We ran r2SCAN on Ti4WCo5 (space group #123) and found that its volume-normalised absorption cross-section of a small spherical particle in water over 400–700 nm is 7.8 μm²/μm³ and its volume-normalised absorption cross-section of a small spherical particle in water over 700–1350 nm is 5.3 μm²/μm³.

We ran r2SCAN on Sr3InAlSn2 (space group #44) and found that its volume-normalised absorption cross-section of a small spherical particle in water over 400–700 nm is 12 μm²/μm³ and its volume-normalised absorption cross-section of a small spherical particle in water over 700–1350 nm is 4.1 μm²/μm³.

We ran r2SCAN on Ag2Zn3Ga3 (space group #12) and found that its volume-normalised absorption cross-section of a small spherical particle in water over 400–700 nm is 6.6 μm²/μm³ and its volume-normalised absorption cross-section of a small spherical particle in water over 700–1350 nm is 2.6 μm²/μm³.

We ran r2SCAN on Nb2Ni2Ru (space group #127) and found that its volume-normalised absorption cross-section of a small spherical particle in water over 400–700 nm is 7.3 μm²/μm³ and its volume-normalised absorption cross-section of a small spherical particle in water over 700–1350 nm is 3.7 μm²/μm³.

When NbAuGa2 (space group #123) is calculated with r2SCAN, the volume-normalised absorption cross-section of a small spherical particle in water over 400–700 nm is 11 μm²/μm³ and the volume-normalised absorption cross-section of a small spherical particle in water over 700–1350 nm is 6.9 μm²/μm³.

We ran r2SCAN on YFe4B2 (space group #65) and found that its volume-normalised absorption cross-section of a small spherical particle in water over 400–700 nm is 16 μm²/μm³ and its volume-normalised absorption cross-section of a small spherical particle in water over 700–1350 nm is 4.5 μm²/μm³.

We ran r2SCAN on LaNbRu (space group #129) and found that its volume-normalised absorption cross-section of a small spherical particle in water over 400–700 nm is 11 μm²/μm³ and its volume-normalised absorption cross-section of a small spherical particle in water over 700–1350 nm is 4.9 μm²/μm³.

We ran r2SCAN on HoCo3Cu2 (space group #191) and found that its volume-normalised absorption cross-section of a small spherical particle in water over 400–700 nm is 15 μm²/μm³ and its volume-normalised absorption cross-section of a small spherical particle in water over 700–1350 nm is 4.9 μm²/μm³.